Calculated properties

| formula | space group | theory | C$_{abs}$/V of a small sphere in water (400–700 nm) [μm²/μm³] | C$_{abs}$/V of a small sphere in water (700–1350 nm) [μm²/μm³] |
|---|---|---|---|---|
| orthorhombic WNiPt | Imm2 | r2SCAN meta-GGA | 8.6 | 3.5 |
| monoclinic La$_{8}$Au$_{2}$Ga | C2/m | r2SCAN meta-GGA | 17 | 3.8 |
| tetragonal NiPdCu$_{4}$ | P4/mmm | r2SCAN meta-GGA | 19 | 4.3 |
| rhombohedral Ca$_{3}$Pd$_{7}$B$_{2}$ | R$\bar{3}$m | r2SCAN meta-GGA | 22 | 5.0 |